Computed values

Measurements on unstrained Y3Ni13B2 (phase not stated) find a saturation moment per atom of 0.0139 μB (5 K, in 5 T, weak ferromagnetism). Calculations on Y₃Ni₁₃B₂ (space group P6/mmm, no. 191) (+1.5% biaxial (0001) strain at constant perpendicular cell length) with DFT (PBE) yield a magnetic moment of 0.07 μB per atom. Calculations on MoCo (space group R3̄m, no. 166) (+1.5% biaxial (0001) strain at constant perpendicular cell length) with DFT (PBE) yield a magnetic moment of 0.00 μB per atom. Calculations on MoVS₂Se₂ (space group P3m1, no. 156) with DFT (PBE) yield a magnetic moment of 0.13 μB per atom. Measurements on Ni3Al (L12, Pm-3m) at ambient pressure find a saturation moment per atom of 0.0575 μB. Calculations on γ′-Ni₃Al (4 GPa) with DFT (r2SCAN) yield a magnetic moment of 0.22 μB per atom. With DFT-LDA, we obtain for Rb₂DyCuCl₆ (space group Fm3̄m, no. 225) a magnetic moment of 0.50 μB per atom. With DFT (r2SCAN), we obtain for Li₃V₂SbO₆ (space group C2/m, no. 12) a magnetic moment of 0.00 μB per atom. Calculations on LiCrNbO₄ (space group P4₃22, no. 95) with DFT-LDA yield a magnetic moment of 0.52 μB per atom. With DFT (PBE), we obtain for FeCuIr₄Se₈ (space group F4̄3m, no. 216) (+1% uniaxial deformation along [001]) (remark: not the ground state) a magnetic moment of 0.29 μB per atom. Calculations on Zn₂VSeO₇ (space group P2₁, no. 4) with PBE+U yield a magnetic moment of 0.09 μB per atom. Calculations on BaCr₂P₄O₁₄ (space group P1̄, no. 2) with DFT (r2SCAN) yield a magnetic moment of 0.29 μB per atom. With PBE+U, we obtain for ZnMnO₂ (space group C2/m, no. 12) a magnetic moment of 0.00 μB per atom. Calculations on MgCu₃O₄ (space group P4̄3m, no. 215) (4 GPa) with DFT (PBEsol) yield a magnetic moment of 0.00 μB per atom. With DFT (PBEsol), we obtain for Mn₃Pt (space group Pm3̄m, no. 221) (remark: not the ground state) a magnetic moment of 0.40 μB per atom. With DFT (r2SCAN), we obtain for MnSiO3 (space group R-3) a magnetic moment of 0.00 μB per atom. In experiments on LaFeO3 (orthorhombic perovskite, Pnma), the saturation moment per atom is 0.0088 μB (single crystal, in a saturating field, weak ferromagnetic moment of canted antiferromagnet, bulk). With DFT (PBE), we obtain for LaFeO3 (space group Pm-3m) a magnetic moment of 0.54 μB per atom. With DFT (PBE), we obtain for BaY₂MnO₅ (space group Immm, no. 71) a magnetic moment of 0.46 μB per atom. Calculations on VRuO4 (space group Cmmm) (on the lattice of NbRuO4) with DFT (PBE) yield a magnetic moment of 0.00 μB per atom. Calculations on Pb₂LaIrO₆ (space group R3̄, no. 148) with TPSS yield a magnetic moment of 0.00 μB per atom. With mBJ, we obtain for Cu₂SnGeO₆ (space group R3, no. 146) a magnetic moment of 0.20 μB per atom. Calculations on a sheet of NiO (on the lattice of SnO) with DFT (PBE) yield a magnetic moment of 0.31 μB per atom. Calculations on VSnS₄ (space group Cmmm, no. 65) with DFT (r2SCAN) yield a magnetic moment of 0.18 μB per atom. Calculations on La₃TiO₆ (space group P6̄2m, no. 189) with DFT (r2SCAN) yield a magnetic moment of 0.08 μB per atom. With DFT (r2SCAN), we obtain for PrBi₂O₄I (space group P4/mmm, no. 123) a magnetic moment of 0.24 μB per atom. With AM05, we obtain for HgMnSSe (space group R3m) (remark: doubtful: it relaxed to a cell whose proportions differ from the given one's by over 8%) a magnetic moment of 0.67 μB per atom.